Simulation summary

- HfMn4Zn (F-43m): MACE-MPA-0 (machine-learned potential) formation energy -0.1 eV per atom
- tetragonal NbRuTi (I4mm, no. 107): DFT (r2SCAN) formation energy -0.5 eV per atom
- orthorhombic AuBHg₂S₂Se₂ (Pmn2₁, no. 31): SevenNet-l3i5 (machine-learned potential) (remark: doubtful: it relaxed to a cell whose proportions differ from the given one's by over 8%) formation energy -0.1 eV per atom
- monoclinic AgCuHgSe₂SnTe₂ (C2, no. 5): SOGGA formation energy -0.1 eV per atom
- tetragonal LaPZn₅ (P4/mmm, no. 123): DFT (r2SCAN) formation energy 0.0 eV per atom
- orthorhombic Fe₃Ge₃HfRu₃Ti₂ (Imm2, no. 44): hybrid DFT (HSE06) formation energy -0.5 eV per atom
- monoclinic ordered AgAuSe₀.₇₅S₀.₂₅ (Cm, no. 8): hybrid DFT (HSE06) formation energy -0.1 eV per atom
- Ti3Ru3BP2 (P-62m): DFT (r2SCAN) formation energy -1.0 eV per atom
- monoclinic ordered ZnSe₀.₅S₀.₂₅Te₀.₂₅ (Pm, no. 6): hybrid DFT (HSE06) formation energy -0.8 eV per atom
- monoclinic Al₂InP₂Sb (Cm, no. 8): hybrid DFT (HSE06) formation energy -0.4 eV per atom
- orthorhombic ordered ZrVAl₀.₇₅Ga₀.₂₅ (Amm2, no. 38): SOGGA11 formation energy -0.3 eV per atom
- Ca2Ag3AuIn2 (P-4m2): DFT (r2SCAN) formation energy -0.4 eV per atom
- trigonal BiF₆Na (P312, no. 149): PET-MAD-S 1.6 (machine-learned potential) formation energy -2.4 eV per atom
- rhombohedral ordered Cd₀.₇₅Zn₀.₂₅S (R3m, no. 160): DFT (r2SCAN) formation energy -0.8 eV per atom
- tetragonal As₄BeMgSi₂ (I4̄, no. 82): DFT (r2SCAN) formation energy -0.3 eV per atom
- rhombohedral B₂Ga₃P₅ (R3m, no. 160): PET-OMat-S (machine-learned potential) formation energy -0.2 eV per atom
- Ba3Pd3Zn3Ga2Si (Cm): PET-OMAD-S (machine-learned potential) formation energy -0.5 eV per atom
- monoclinic Al₃As₄GaIn₂Sb₂ (Cm, no. 8): MACE-MPA-0 (machine-learned potential) formation energy -0.2 eV per atom
- PbGe2F6 (C2/m): DFT (LDA) formation energy -2.4 eV per atom
- orthorhombic CHf₂N₂Ti₂ (Imm2, no. 44): hybrid DFT (HSE06) formation energy -1.3 eV per atom
- YPtAs (P63mc): DFT (r2SCAN) formation energy -1.4 eV per atom
- In4Al2P3Sb3 (P3m1): rev-vdW-DF2 (remark: doubtful: it includes the strain energy of another functional's geometry) formation energy -0.1 eV per atom
- InZn2Sn (Fm-3m): LAK formation energy 0.3 eV per atom
- Zn5STe4 (I-4): PBEsol+D3(BJ) formation energy -0.4 eV per atom